Within r²SCAN+rVV10, cubic NaCl (100) grown on cubic SrF2 (110) is found to have a work of interfacial separation of 0.626 J m-2, a shortest nearest-neighbour distance across the interface of 2.38 Å and an interfacial dipole energy of 1.62 eV.
tetragonal ZrO2 (100) grown on monoclinic BiO2 (100) was studied in r²SCAN+rVV10, where its work of interfacial separation equals 1.24 J m-2, its shortest nearest-neighbour distance across the interface equals 2.07 Å and its interfacial dipole energy equals 0.405 eV.
Within r²SCAN+rVV10, cubic SrTiO3 (100) grown on cubic KZnF3 (100) is found to have a work of interfacial separation of 2.10 J m-2, a shortest nearest-neighbour distance across the interface of 1.93 Å and an interfacial dipole energy of -1.50 eV.
Within r²SCAN+rVV10, cubic TiTc (100) grown on cubic CaTe (100) (remark: this method failed a lab check: work of separation) is found to have a work of interfacial separation of 1.97 J m-2.
Within r²SCAN+rVV10, Cmcm ScSi(010) on Pnnm Zr2Se(110), fit 2 is found to have a work of interfacial separation of 2.34 J m-2, a shortest nearest-neighbour distance across the interface of 2.62 Å and a work function difference (ScSi minus Zr2Se) of -0.857 eV.
R-3m Sb2Te3(0001) on Fm-3m LaP(100) was studied in r²SCAN+rVV10, where its work of interfacial separation equals 0.493 J m-2, its shortest nearest-neighbour distance across the interface equals 3.32 Å and its interfacial dipole energy equals 0.465 eV.
cubic Pt (100) grown on rhombohedral Ni3S2 (10-11) was studied in r²SCAN+rVV10, where its work of interfacial separation equals 2.76 J m-2, its shortest nearest-neighbour distance across the interface equals 2.38 Å and its work function difference (Pt minus Ni3S2) equals 1.08 eV.
Within r²SCAN+rVV10, Fm-3m Co2FeAl(110) on P63/m Si3N4(10-10) (remark: this method failed a lab check: work of separation) is found to have a work of interfacial separation of 2.71 J m-2.
Within r²SCAN+rVV10, cubic Al (110) grown on tetragonal HfSiO4 (101), fit 2 (remark: this method failed a lab check: work of separation) is found to have a work of interfacial separation of 1.30 J m-2.
hexagonal Ti2GaC (0001) grown on cubic BeS (100) was studied in r²SCAN+rVV10 (remark: this method failed a lab check: work of separation), where its work of interfacial separation equals 2.50 J m-2.
orthorhombic Cu3Ge (001) grown on rhombohedral MgCN2 (01-12) was studied in r²SCAN+rVV10 (remark: this method failed a lab check: work of separation), where its work of interfacial separation equals 0.659 J m-2.
P42/mnm MgF2(100) on I41/amd Mg2NF(001) was studied in r²SCAN+rVV10, where its work of interfacial separation equals 0.852 J m-2, its shortest nearest-neighbour distance across the interface equals 1.91 Å and its interfacial dipole energy equals 1.76 eV.